Computed values

Q: What does r²SCAN give for BaRh2Zn3 (Cmcm)?
A: The shear modulus is 24 GPa and the Young's modulus is 67 GPa.

Q: What does r2SCAN+rVV10 give for Mg2 Sb3 Sr2 (C2/m)?
A: The shear modulus is 26 GPa and the Young's modulus is 64 GPa.

Q: What does r²SCAN give for O8 Sr3 Ta2 (I4₁/a)?
A: The shear modulus is 52 GPa and the Young's modulus is 135 GPa.

Task: estimate the r²SCAN result for Pd5TlSb (P4/mmm).
Answer: shear modulus 45 GPa and Young's modulus 121 GPa

Task: estimate the r2SCAN+rVV10 result for Si3 Sn1 (P4̄m2).
Answer: shear modulus 52 GPa and Young's modulus 128 GPa

Q: What does r2SCAN+U give for CaNb4VO12 (P1)?
A: The shear modulus is 56 GPa and the Young's modulus is 144 GPa.

Q: What does r2SCAN+rVV10 give for Cd2 S1 Te2 Zn1 (Cmc2₁)?
A: The shear modulus is 18 GPa and the Young's modulus is 48 GPa.

Q: What does r²SCAN give for full-Heusler Ru₂CrGe?
A: The shear modulus is 149 GPa and the Young's modulus is 372 GPa.

Q: What does r2SCAN+U give for F6 Ga1 K1 Ni1 (P312)?
A: The shear modulus is 19 GPa and the Young's modulus is 50 GPa.

Task: estimate the r²SCAN result for Ni1 Ru1 Se4 (P2₁/c).
Answer: shear modulus 75 GPa and Young's modulus 182 GPa

Q: What does r²SCAN give for N4 Sc1 Ti3 (R3̄m)?
A: The shear modulus is 196 GPa and the Young's modulus is 475 GPa.

Q: What does r²SCAN give for MnFeGe2 (P21)?
A: The shear modulus is 51 GPa and the Young's modulus is 130 GPa.

Q: What does r²SCAN give for Ag1 Cu6 (Immm)?
A: The shear modulus is 48 GPa and the Young's modulus is 130 GPa.

Q: What does r²SCAN give for Hf7 O16 Sr2 (R3̄)?
A: The shear modulus is 98 GPa and the Young's modulus is 252 GPa.

Task: estimate the r2SCAN+rVV10 result for Cu2InS3 (Cc).
Answer: shear modulus 24 GPa and Young's modulus 66 GPa

Task: estimate the r²SCAN result for Co2 In1 Zr2 (P4/mbm).
Answer: shear modulus 61 GPa and Young's modulus 157 GPa